DFT results

1. amorphous Si3N4 (F: 4.3 nm⁻², NH: 4.3 nm⁻²), C atom (in C2H3O2; bonded to 2 O and C) of reacted acetic acid (split into C2H3O2 (on Si) and H (on N)), at a coverage of 0.86/nm²: HSE06 ΔSCF on r²SCAN+rVV10 geometries (remark: its lab check passed, but had no case like this; one small patch, and a learned potential made the glass; the surface is metastable, as it has a lower form; other products may be lower; less sure, as electrons probably drifted into a level that the hole pulls down) core-level C 1s binding energy (from the vacuum level of the adsorbate-free surface, calibrated to one measured line) 294.30 eV
2. AlRu (#221), S on Al's site near Al on Ru's site: RPBE (remark: not checked against measurements; may not be converged with the cell's size) formation energy relative to that of S on Ru's site -0.19 eV
3. Gd-doped tetragonal (P42/nmc) ZrO2 with Gd on 12.5% of cation sites and compensating vacancies on 3.12% of O sites, polar-phase (001) in-plane lattice, ε∥ = 0%, this phase in its lowest-energy epitaxial orientation, single quasirandom Zr28Gd4O62 supercell: r²SCAN+rVV10 (remark: the tetragonal cell is distorted, and is tetragonal only on average) mean in-plane stress (positive if tensile) 2.3 GPa
4. a-In–Ga–Zn–O with cation ratio In:Ga:Zn = 2:3:1, O atom (bonded to 1 In and 2 Ga at 1.84 to 2.11 Å) (the lower in coupling of 2 such), quenched structure 6, no defects: r²SCAN (remark: such values missed their lab check; a learned potential made the glass) quadrupole coupling C_Q of ¹⁷O 4.22 MHz, field-gradient asymmetry η 0.54
5. baddeleyite (ZrO2), Os_Zr defect, charge 0, spin 1, about C1 symmetry, nucleus: O with 3 Zr at 2.07 to 2.15 Å, 2.81 Å from the atom with the most spin: r²SCAN on HSE06 geometries quadrupole coupling eQVzz/h of ¹⁷O 1.63 MHz, net spin on the atom (in its Voronoi cell) 0.030 electrons
6. amorphous ZnSnO3, reaction Sn-O + NH3 → Sn-NH2 + H-O of one molecule with one Sn-O bond, at one 2.06 Å bond picked as typical, with the attacked Sn bonded to 6 O, and the leaving O to 2 Zn and 2 Sn at angles of 91°, 98° and 104° to the bond: PBE0-D3(BJ) on r²SCAN+rVV10 geometries (remark: a learned potential made the glass; the attacked bond doesn't fully break) calculated gap of the cell at Γ (at the transition state) 3.19 eV, calculated gap of the cell at Γ (in the product) 3.21 eV
7. ZrSiO4 (I41/amd), Mo on Zr's site, with the pure elements as reservoirs: r²SCAN with HSE06 band edges (remark: not checked against measurements) formation energy with Fermi level in mid gap 6.89 eV, most stable charge with Fermi level in mid gap 0.00 e
8. monoclinic HfO2, (S_O + Sn_Hf) complex, charge +1, spin 1/2, on the O site with 3 Hf at a mean 2.08 Å, about C1 symmetry, nucleus: O with 4 Hf at 2.15 to 2.24 Å, 2.84 Å from the atom with the most spin: HSE (remark: this charge is never the stable one) principal ¹⁷O hyperfine value (smallest in size) -5.20 MHz, principal ¹⁷O hyperfine value (middle in size) -5.25 MHz, principal ¹⁷O hyperfine value (largest in size) -23.9 MHz, core-polarization part of the isotropic ¹⁷O hyperfine coupling 5.08 MHz
9. the Σ27 (115)[1-10] symmetric tilt grain boundary in bcc Ta: RPBE (remark: not checked against measurements; may depend on the cell's size) work of separation 3.70 J/m²
10. zinc-blende GaP (F-43m), N on P's site next to a vacancy of P, charge -1, C1 symmetry, local vibrational mode: the 3rd highest of 3: HSE06 at r²SCAN's lattice harmonic wavenumber (64-site cell, one k-point) 450 cm-1
11. pristine Ru(0001), band of the antisymmetric deformation of CH3 bonded to three Ru (2 modes per cell) at the reacting site after the step NMe2* → NMe* + CH3* (earlier: NMe2 is adsorbed alone), simulation cell of 1.0 nm²: GGA-PBEsol (remark: not checked against measurements; the product may have lower forms) infrared intensity (per cell, field normal to the surface) 0.0 km/mol
12. amorphous InGaZnO4 (a-InGaZnO4), O atom (bonded to 1 Ga and 2 Zn; 3.12 Å from the defect) at an O vacancy (charge +2; the missing O was bonded to 4 Zn; nearest metals Zn at 2.3 Å, Zn at 2.4 Å, Zn at 2.4 Å, Zn at 3.3 Å and Zn at 3.4 Å): r²SCAN (remark: not checked against measurements; a learned potential made the glass; without the cell's charged background, about 0.2 eV higher per unit of positive charge; with the core hole its sign may differ) initial-state O 1s binding-energy shift (relative to its element's mean in the defect-free film) -0.32 eV, initial-state O 1s binding-energy shift (relative to the same atom without the defect) 0.27 eV
13. In-substituted GaN in the layered hexagonal phase, kept flat, with In at 16.7% cation-site occupancy, εxx = εyy = -1% referred to the wurtzite phase's (0001) plane, one SQS realization, Ga40In8N48: LDA (remark: not checked against measurements) energy relative to the wurtzite film 603.8 meV per formula unit
14. carbon outdiffusion at the titanium (0001) surface, C_sub → C_ads at 1.9 atoms nm⁻², minimum-energy sites, subsurface site taken within the first 2.15 Å: BEEF-vdW + harmonic transition-state theory on rescaled rev-vdW-DF2 geometries and vibrations (remark: the same calculation in rev-vdW-DF2 missed its lab check; magnetic, but relaxed without spin) log10 of the rate constant in s⁻¹ (200 °C) 4.1, log10 of the rate constant in s⁻¹ (300 °C) 5.7, log10 of the rate constant in s⁻¹ (400 °C) 6.9
15. TS2 for cleavage of the Si–N bond of Si(OH)3–NHSi(OH)3 (silicon nitride cluster model) by aqueous H3PO4, 3 further explicit waters, etchant at 1 mol/L, associative path; at this point: H transfer: ωB97M-V/SMD//B3LYP-D4 Si-N Wiberg bond order (bond to the leaving group) 0.45, intrinsic atomic orbital charge on the central Si 1.87 e, intrinsic atomic orbital charge on the leaving N -0.96 e
16. α-cristobalite SiO2(101) slab bearing 4.9 single silanols (≡Si-OH) per square nanometer of surface, band of the bend of CH bonded to two C and Ru (mixed with the C-C stretch of CH bonded to two C and Ru; the 3rd highest in wavenumber of 5 such; 2 modes per cell) at the reacting site before the step O-Ru(C5H5)* + HCOOH → O-Ru(O2CH)* + CpH (earlier: RuCp2 binds at O-H and loses Cp as CpH), simulation cell of 1.6 nm²: GGA-PBEsol (remark: not checked against measurements; rough, from few k-points) infrared intensity (per cell, summed over both in-plane directions) 0.6 km/mol
17. metal-insulator-metal stack (monoclinic HfO2(010), Mo(110) electrodes, O excess of 5.6 atoms/nm²), O atom (bonded to 3 Hf at 2.06 to 2.17 Å and 1 Mg at 2.28 Å; bonded to the added Mg; 4.4 Å into the monoclinic HfO2(010) from the electrode's outer plane) at Mg on Hf's site (3.2 Å into the monoclinic HfO2(010) from the electrode's outer plane) in a stack: r²SCAN ΔSCF (remark: atoms' shifts narrowly missed their lab check; one small model of the interface) core-level O 1s binding-energy shift (relative to the same atom without the defect) -0.66 eV
18. an O vacancy in amorphous In-Sn-Zn oxide (In:Sn:Zn = 4:1:1), mean over sites: r²SCAN (remark: a learned potential made the glass; probably too shallow; leaves out levels buried in the valence band, so may be too shallow; some of its traps are shallow in r2SCAN, and may ionise in a larger cell) filled Kohn-Sham defect level relative to the conduction band minimum (charge 0) -0.30 eV
19. reaction Rh(CH2CHCH2)(CO)2* → Rh(CO)2* + CH2CHCH2* on Si-terminated MnP-type RhSi(011) (axes b < a < c) precovered with 3.8 CH2CHCH2 per nm², A = 1.58 nm²: harmonic transition-state theory on rev-vdW-DF2 (remark: this method missed its lab check on clean surfaces' barriers; the layer has a lower arrangement that the search missed; the saddle has no imaginary mode on a rigid slab; the surface itself rearranges; may be too fast, as any rise to the separated fragments isn't counted) log10 of the forward rate constant in s⁻¹ (200 °C) 9.9, log10 of the forward rate constant in s⁻¹ (300 °C) 10.8, log10 of the forward rate constant in s⁻¹ (400 °C) 11.3
20. a regular Si atom (as a self-trapping site) near the interface of SiO2 on Si(001), 2.3 Å into the amorphous SiO2 from interface 2, at a site bonded to 4 O: TASK (remark: one site in one model; shallow levels aren't counted) stable charge across the gap of Si 0.00 e
21. pristine Mo(110), one impact of a neutral 75 eV Ar atom, θi = 0° from the normal, aim point 0.1 Å off the topmost Mo, impact parameter b = 0.10 Å (top Mo) and 1.47 Å (Mo, 2.1 Å deep), T_slab = 0 K, at peak projectile force F_max: r²SCAN (remark: not checked against measurements; one trajectory, not a mean) potential energy (relative to the slab at rest and the projectile far away) 54.20 eV
22. atomic H on the N-terminated ε-TaN(10-11) surface, 1.2 H/nm², most stable site: rev-vdW-DF2 height of H above the clean surface's top atoms 0.30 Å, distance from H to the nearest Ta 1.94 Å, Bader charge of H -0.50 e
23. TiO2 (anatase, 16 f.u.) with In on 1 of the Ti sites and Cl on 1 of the O sites, lowest-energy configuration found, zero stress, SG Pm, ideal anatase axes a ≤ b, single-domain, 0 K, strain held fixed: r²SCAN+rVV10 with PBEsol's Born charges and ε∞ (remark: this method missed its lab check; the cell is polar, so this may be a frozen ferroelectric's response) lowest principal static permittivity 25.3, middle principal static permittivity 78.4, highest principal static permittivity 91.6
24. Al(CH3)3 adsorbed on Al/Cu-terminated θ-CuAl2 (101) slab: optB88-vdW//rev-vdW-DF2 (remark: the same calculation in rev-vdW-DF2 missed its lab check on binding energies; some starts fell apart, so it may be short-lived) harmonic free energy of adsorption at 10 Pa (200 °C) 0.41 eV, harmonic free energy of adsorption at 10 Pa (300 °C) 0.67 eV, harmonic free energy of adsorption at 10 Pa (400 °C) 0.93 eV